First-principles data

Compound & Symmetry & Case & Theory & Remark & Spin density integrated over the atom's Voronoi cell [electrons] \\
\hline
4H-silicon carbide & P6$_{3}$mc & substitutional F impurity at the C site next to a substitutional Sc impurity at the Si site, 4H polytype, charge +1, spin 1/2, on the hexagonal site of C and the quasi-cubic site of Si, about Cs symmetry, nucleus: Si with 4 C at 1.87 to 1.90 Å, 2.89 Å from the atom with the most spin & DD-PBE0 on HSE06 geometries & - & 0.029 \\
monoclinic hafnium oxide & P2$_{1}$/c & substitutional N impurity at the O site next to a substitutional Ti impurity at the Hf site, charge 0, spin 1/2, on the O site with 3 Hf at a mean 2.08 Å, about C1 symmetry, nucleus: Hf with 6 O at 2.02 to 2.27 Å and 1 N at 2.22 Å, 2.22 Å from the atom with the most spin & DD-PBE0 on HSE06 geometries & this charge is never the stable one & -0.005 \\